First-principles data

crystal	space group	case	method	remark	top zone-centre optical mode [cm-1]
orthorhombic RbTiOSe	No. 25	-	SevenNet-0 (machine-learned potential)	doubtful: it relaxed to a cell whose proportions differ from the given one's by over 8%; without LO-TO splitting	434
trigonal Zr3Nb3C4	No. 156	-	PET-OMat-S (machine-learned potential)	without LO-TO splitting	601
cubic LaAlO3	Pm-3m	on the lattice of YAlO3	MACE-MPA-0 (machine-learned potential)	without LO-TO splitting	731
rhombohedral ordered Sc0.5Al0.5N	No. 166	+1% biaxial strain in the (11-20) plane	vdW-DF-cx	without LO-TO splitting	670